MoOCl4 [I4, tetragonal] by rVV10 → calculated max. energy gap near EF 1.219 eV, calculated E_LUMO − E_HOMO 1.219 eV
La2PdZnO6 [R-3, rhombohedral], Cd_Zn defect, site fraction 1/4 by TASK → calculated max. energy gap near EF 1.750 eV, calculated E_LUMO − E_HOMO 1.750 eV
KCN6O2 [P-1], P substituting for C, 1 in 4 by r²SCAN0 → calculated max. energy gap near EF 2.682 eV, calculated E_LUMO − E_HOMO 2.682 eV, total magnetization of the cell 1 μ_B, largest on-site spin moment 0.174 μ_B
La2SnO5 [Pbam, orthorhombic], H_O defect (next to 4 La), site fraction 1/20 by HSE06 → calculated max. energy gap near EF 3.768 eV, calculated E_LUMO − E_HOMO 0.000 eV
ordered In0.2Ga0.8P0.8As0.2 [Imm2, orthorhombic], Mg_Ga defect (site 3 of 4), site fraction 1/12 by HSE06 → calculated max. energy gap near EF 1.815 eV, calculated E_LUMO − E_HOMO 0.000 eV
K4RuN6O12 [R-3, rhombohedral] by PBEsol → calculated max. energy gap near EF 2.416 eV, calculated E_LUMO − E_HOMO 2.416 eV
V2Si2O7 [Fd-3m, cubic] by HISS → calculated max. energy gap near EF 5.015 eV, calculated E_LUMO − E_HOMO 5.015 eV, largest on-site spin moment 1.696 μ_B
YTiNO2 [I212121, orthorhombic], C_N defect, site fraction 1/8 by evGW@r²SCAN → calculated max. energy gap near EF 1.169 eV, calculated E_LUMO − E_HOMO 1.169 eV
BaNiSe2O8 [R-3, rhombohedral], O_i[0] defect, supercell of 36 atoms by PBEsol → calculated max. energy gap near EF 0.895 eV, calculated E_LUMO − E_HOMO 0.895 eV
Cd2Hg3ZnS6 [P3m1, trigonal] by HSE06 → calculated max. energy gap near EF 1.138 eV, calculated E_LUMO − E_HOMO 1.138 eV
AgAlSiO4 [I-4] by mBJ → calculated max. energy gap near EF 4.074 eV, calculated E_LUMO − E_HOMO 4.074 eV
β-PbO by sX-LDA → calculated max. energy gap near EF 2.675 eV, calculated E_LUMO − E_HOMO 2.675 eV [lab value: band gap 2.8 eV (massicot (β), approximate value)]